crystal & space group & case & functional & remark & result \\
\hline
orthorhombic tungsten molybdenum oxide (W2MoO9) & Cmmm, no. 65 & -4.5% biaxial strain parallel to (001) & PET-OMat-S (machine-learned potential) & - & energy relative to the unstrained structure 91.71 meV atom⁻¹; mean in-plane normal stress in the tension-positive convention -22.93 GPa \\
trigonal ordered In0.25Ga0.75Se0.625S0.375 & P3m1, no. 156 & -2.25% biaxial strain parallel to (0001) & r²SCAN+D3(BJ) & - & energy relative to the unstrained structure 10.18 meV atom⁻¹; mean in-plane normal stress in the tension-positive convention -2.978 GPa \\
CuAu-ordered In0.5Ga0.5P & P-4m2, no. 115 & -2% biaxial strain parallel to (001) & GFN1-xTB (tight binding) & - & energy relative to the unstrained structure 6.003 meV atom⁻¹; mean in-plane normal stress in the tension-positive convention -2.036 GPa \\
trigonal B2AsSb & P3m1, no. 156 & -1.6% biaxial strain parallel to (0001) & PW91 & - & energy relative to the unstrained structure 7.798 meV atom⁻¹; mean in-plane normal stress in the tension-positive convention -4.806 GPa \\
SnGeSi2O8 & Cmm2 & +1.6% biaxial strain in the (100) plane, other dimensions held & SevenNet-l3i5 (machine-learned potential) & - & energy relative to the unstrained structure 9.233 meV atom⁻¹; mean in-plane normal stress in the tension-positive convention 9.391 GPa \\
ZnAl2O4 spinel & Fd-3m & -1.5% biaxial strain in the (001) plane & MACE-MPA-0 (machine-learned potential) & - & energy relative to the unstrained structure 3.782 meV atom⁻¹; mean in-plane normal stress in the tension-positive convention -4.205 GPa \\
rhombohedral B2O3 & R-3c, no. 167 & +2% biaxial strain parallel to (0001) & r²SCAN+rVV10 & - & energy relative to the unstrained structure 7.683 meV atom⁻¹; mean in-plane normal stress in the tension-positive convention 6.762 GPa \\
ZnHgSSe & Pmm2 & -3% biaxial strain in the (001) plane & DFT (r2SCAN) & - & energy relative to the unstrained structure 8.843 meV atom⁻¹; mean in-plane normal stress in the tension-positive convention -1.939 GPa \\
tetragonal cesium tin lead chloride (Cs2SnPbCl6) & P4/mmm, no. 123 & -2% biaxial strain parallel to (001) & DFT (PBEsol) & - & energy relative to the unstrained structure 7.026 meV atom⁻¹; mean in-plane normal stress in the tension-positive convention -1.509 GPa \\
EuAgBi & P63/mmc & +3% biaxial strain in the (0001) plane & PET-OMat-S (machine-learned potential) & - & energy relative to the unstrained structure 15.48 meV atom⁻¹; mean in-plane normal stress in the tension-positive convention 2.729 GPa \\
monoclinic gallium scandium oxide (Ga3ScO6) & Cm, no. 8 & -1.2% biaxial strain parallel to (001) & GFN1-xTB (tight binding) & - & energy relative to the unstrained structure 2.335 meV atom⁻¹; mean in-plane normal stress in the tension-positive convention -2.932 GPa \\
orthorhombic potassium rubidium sulfide (K5RbS6) & Amm2, no. 38 & -4.5% (100) biaxial strain, out-of-plane dimension fixed & r²SCAN+D4 & - & energy relative to the unstrained structure 22.86 meV atom⁻¹; mean in-plane normal stress in the tension-positive convention -2.912 GPa \\
tetragonal intermetallic Ag2Cu2Al & I4mm, no. 107 & -2.4% biaxial strain parallel to (001) & SevenNet-0 (machine-learned potential) & - & energy relative to the unstrained structure 1.658 meV atom⁻¹; mean in-plane normal stress in the tension-positive convention -0.715 GPa \\
orthorhombic intermetallic Fe2CoNi & Pmmm, no. 47 & +0.5% uniaxial deformation along [010] & DFT-LDA & doubtful & energy relative to the unstrained structure 0.247 meV atom⁻¹; σ_uniaxial (tensile > 0) 1.141 GPa \\
monoclinic indium aluminum selenide (InAlSe3) & C2/m, no. 12 & ε = +4.5% along [100], all other strain components zero & SevenNet-0 (machine-learned potential) & - & energy relative to the unstrained structure 8.735 meV atom⁻¹; σ_uniaxial (tensile > 0) 2.313 GPa \\
Mg2AsI & R3m & +3% biaxial strain in the (0001) plane, other dimensions held & PBE+D3(BJ) & - & energy relative to the unstrained structure 14.51 meV atom⁻¹; mean in-plane normal stress in the tension-positive convention 2.355 GPa \\
tetragonal intermetallic TiTaNbCo9 & P4mm, no. 99 & +1.5% biaxial strain parallel to (110) & MACE-MPA-0 (machine-learned potential) & - & energy relative to the unstrained structure 6.821 meV atom⁻¹; mean in-plane normal stress in the tension-positive convention 5.971 GPa \\
ordered W0.5Mo0.5Te2 & - & ultrathin sheet, in-plane strain: +2%, biaxial & SevenNet-l3i5 (machine-learned potential) & - & energy relative to the unstrained structure 6.522 meV atom⁻¹; average in-plane stress (tensile positive) 1.312 N/m \\
trigonal ordered WSe1.75Te0.25 & P3m1, no. 156 & -1.2% biaxial strain parallel to (0001) & GFN1-xTB (tight binding) & - & energy relative to the unstrained structure 3.470 meV atom⁻¹; mean in-plane normal stress in the tension-positive convention -2.519 GPa \\
3C-SiC & F-43m & +1.5% biaxial strain in the (110) plane & DFT (PBEsol) & - & energy relative to the unstrained structure 7.885 meV atom⁻¹; mean in-plane normal stress in the tension-positive convention 8.018 GPa \\
Sn2CSi & R3m & +1% biaxial strain in the (0001) plane, other dimensions held & PET-OMAD-S (machine-learned potential) & - & energy relative to the unstrained structure 2.177 meV atom⁻¹; mean in-plane normal stress in the tension-positive convention 1.627 GPa \\
rhombohedral scandium gallium oxide (ScGaO3) & R32, no. 155 & +1.2% biaxial strain parallel to (0001) & SevenNet-l3i5 (machine-learned potential) & - & energy relative to the unstrained structure 3.452 meV atom⁻¹; mean in-plane normal stress in the tension-positive convention 4.144 GPa \\
Ga7As6Sb & I-4m2 & -0.8% biaxial strain in the (001) plane & GFN1-xTB (tight binding) & - & energy relative to the unstrained structure 0.795 meV atom⁻¹; mean in-plane normal stress in the tension-positive convention -0.659 GPa \\
GeBi2Te4 & - & ultrathin sheet, uniaxially strained in-plane by +1.6%, normal to a shortest lattice vector, remaining dimensions unchanged & PET-MAD-S 1.6 (machine-learned potential) & - & energy relative to the unstrained structure 1.365 meV atom⁻¹; 2D uniaxial stress σ (positive in tension) 1.167 N/m \\